Calculated properties

Formula  Space group  System  Theory  Remark  Defect formation energy [eV]
CdZn₅S₅Se  Cm  neutral selenium antisite on the sulfur site (site 1 of 5), 36-atom simulation cell, with respect to the elemental phases  hybrid DFT (HSE06)  doubtful: it includes the strain energy of another functional's geometry  0.30
Sr2Pt4AlSi3  P-4m2  neutral Al-on-Sr antisite, 30-atom cell, from the pure elements  mBEEF  doubtful: it includes the strain energy of another functional's geometry  2.98
Nb₇Pt  R3̄m  neutral vacancy on the niobium sublattice (site 2 of 3), 32-atom cell, Pt-rich growth conditions  PET-MAD-S 1.6 (machine-learned potential)  -  1.59
Sr2SnSb2  P4/mbm  neutral Sb-on-Sn antisite, 30-atom cell, from the pure elements  DFT (r2SCAN)  -  -0.07
SrRh₂P₂  I4/mmm  neutral vacancy on the strontium sublattice, 25-atom simulation cell, with respect to the elemental phases  r2SCAN-L  doubtful: it includes the strain energy of another functional's geometry  2.35
ScPtAl  Pnma  neutral aluminum interstitial, 24-atom simulation cell, with respect to the elemental phases  MS-B86bl  doubtful: it includes the strain energy of another functional's geometry  2.18
TaNb₂MoCo₁₂  I4mm  neutral tantalum antisite on the cobalt site (site 1 of 4), 32-atom simulation cell, with respect to the elemental phases  hybrid DFT (HSE06)  doubtful: it includes the strain energy of another functional's geometry  0.51
Pb₂HfTiO₆  Cm  neutral vacancy on the lead sublattice (site 1 of 2), 30-atom simulation cell, with respect to the elemental phases  BLYP  doubtful: it includes the strain energy of another functional's geometry  4.06
In₅GaP₄Sb₂  C222  neutral antimony antisite on the indium site (site 1 of 3), 24-atom simulation cell, with respect to the elemental phases  DFT (r2SCAN)  -  2.04
BaSrCoWO₆  F4̄3m  neutral vacancy on the barium sublattice, 40-atom simulation cell, with respect to the elemental phases  DFT-PBEsol  not the ground state  5.97
MgBeSe₂  Cm  neutral vacancy on the selenium sublattice (next to 1 Be), 48-atom simulation cell, with respect to the elemental phases  hybrid DFT (HSE06)  -  4.00
LaYIn₆  P6̄m2  neutral vacancy on the indium sublattice (site 1 of 2), 24-atom simulation cell, with respect to the elemental phases  hybrid DFT (HSE06)  doubtful: it includes the strain energy of another functional's geometry  1.23